First-principles data

Compound; Symmetry; Functional; Size of the longitudinal piezoelectric coefficient d along c [pC/N]
BaZnGeSe4; Ama2; r2SCAN, for one domain at 0 K; 0.0
Mg2AsN3; No. 36; r2SCAN, for one domain at 0 K; 15.5
orthorhombic gallium ferrite; -; r2SCAN+U, for one domain at 0 K; 3.9
SrNi2V2O8; No. 110; r2SCAN+U, for one domain at 0 K; 5.4